Crystal, Symmetry, System, lab value, Method, Remark, Result
Cu2SnWO6, R-3, -, -, PET-MAD-S 1.6 (machine-learned potential), -, lowest ω_opt(Γ) (< 0 if imaginary) 90.11 1/cm
AgGaSTe, R3m, -, -, PET-MAD-S 1.6+D3(BJ) (machine-learned potential), -, lowest ω_opt(Γ) (< 0 if imaginary) 40.59 1/cm
NaLiSiH6, F-43m, +1% uniaxial strain along [111], -, PET-OMAD-S (machine-learned potential), -, lowest ω_opt(Γ) (< 0 if imaginary) -152.4 1/cm
hexagonal-diamond Ge, -, -, -, PET-OMAD-S (machine-learned potential), -, lowest ω_opt(Γ) (< 0 if imaginary) 59.75 1/cm
Mn2PtNi5, Pmmm, -, -, PET-OMat-S (machine-learned potential), -, lowest ω_opt(Γ) (< 0 if imaginary) 120.8 1/cm
MnAu2, I4/mmm, at 15 GPa, -, CHGNet 0.3.0 (machine-learned potential), -, lowest ω_opt(Γ) (< 0 if imaginary) 109.1 1/cm
Ge11Sn3, Cm, -, -, PET-OMAD-S (machine-learned potential), -, lowest ω_opt(Γ) (< 0 if imaginary) 44.53 1/cm
TiSSe, -, "nanosheet, on the lattice of SnSSe", -, DFT (PBE), -, lowest ω_opt(Γ) (< 0 if imaginary) -33.94 1/cm
NbO2, -, "sheet, -0.8% uniaxial strain along a shortest lattice vector", -, DFT (PBEsol), -, lowest ω_opt(Γ) (< 0 if imaginary) 285.5 1/cm
TiSiO4, Cmmm, -, -, DFT (PBE), -, lowest ω_opt(Γ) (< 0 if imaginary) 23.05 1/cm
ordered InCl0.5Br0.5, P4/mmm, -, -, PET-MAD-S 1.6 (machine-learned potential), -, lowest ω_opt(Γ) (< 0 if imaginary) -38.30 1/cm
MoTe2, -, "nanosheet, +1.2% uniaxial strain along a shortest lattice vector", -, DFT (PBEsol), -, lowest ω_opt(Γ) (< 0 if imaginary) 117.7 1/cm
1T-NiTe2, P-3m1, -1.5% biaxial strain in the (10-10) plane, -, DFT (LDA), -, lowest ω_opt(Γ) (< 0 if imaginary) 86.64 1/cm
TiVMnNi, P4mm, -, -, PET-OMat-S (machine-learned potential), -, lowest ω_opt(Γ) (< 0 if imaginary) 148.4 1/cm
ordered Si0.5Ge0.5, Cm, at 1 GPa, -, Tersoff (force field), -, lowest ω_opt(Γ) (< 0 if imaginary) 143.0 1/cm
RbCd2AsS, I-4m2, -, -, PET-OMAD-S (machine-learned potential), -, lowest ω_opt(Γ) (< 0 if imaginary) 15.46 1/cm
CrBr2, C2/m, at 6 GPa, -, rVV10, not the ground state, lowest ω_opt(Γ) (< 0 if imaginary) 89.17 1/cm
Sn2PbSi, P3m1, -, -, DFT (PBE), -, lowest ω_opt(Γ) (< 0 if imaginary) 27.22 1/cm
WMo, Cmmm, -3.6% biaxial strain in the (001) plane, -, WC, -, lowest ω_opt(Γ) (< 0 if imaginary) 141.0 1/cm
Ag2NiSn, Fm-3m, -, -, MACE-MPA-0 (machine-learned potential), -, lowest ω_opt(Γ) (< 0 if imaginary) 75.34 1/cm
Ta4GeC3, P-43m, +1.5% uniaxial strain along [001], -, PET-OMAD-S (machine-learned potential), -, lowest ω_opt(Γ) (< 0 if imaginary) -76.45 1/cm
MoVC, P3m1, -, -, PET-OMat-S (machine-learned potential), -, lowest ω_opt(Γ) (< 0 if imaginary) 199.2 1/cm
BiInSe3, -, "nanosheet, +1.5% biaxial strain in its plane", -, DFT (PBEsol), -, lowest ω_opt(Γ) (< 0 if imaginary) 31.25 1/cm
InGa2Al3Sb6, Pm, -, -, DFT (PBEsol), -, lowest ω_opt(Γ) (< 0 if imaginary) 33.17 1/cm
ordered In0.75Ga0.25Te, Cmmm, -, -, DFT (PBEsol), -, lowest ω_opt(Γ) (< 0 if imaginary) 33.23 1/cm
ZnSnSi2O7, C2, -, -, MACE-MPA-0 (machine-learned potential), -, lowest ω_opt(Γ) (< 0 if imaginary) 20.90 1/cm
Hf2Ir3Pt3B2, P4mm, -, -, MACE-MPA-0 (machine-learned potential), -, lowest ω_opt(Γ) (< 0 if imaginary) -57.35 1/cm
t-HfO2, -, +3% biaxial strain in the (110) plane, unstrained HfO2 (phase not stated): electronic permittivity 4 (refractive index squared), DFT (PBE), -, lowest ω_opt(Γ) (< 0 if imaginary) -53.90 1/cm; average high-frequency dielectric constant 4.974
ordered Sn0.25Si0.75O2, C2, -, -, rigid-ion Morse (force field), -, lowest ω_opt(Γ) (< 0 if imaginary) 87.47 1/cm
HfZrNiAl, F-43m, -, -, PET-OMat-S (machine-learned potential), -, lowest ω_opt(Γ) (< 0 if imaginary) 100.7 1/cm
Ti3VB4, Pm, -, -, PET-MAD-S 1.6 (machine-learned potential), -, lowest ω_opt(Γ) (< 0 if imaginary) 243.4 1/cm
ordered Cd0.5Zn0.5S0.5Se0.5, P3m1, -2.25% biaxial strain in the (0001) plane, -, Stillinger-Weber (force field), -, lowest ω_opt(Γ) (< 0 if imaginary) 93.98 1/cm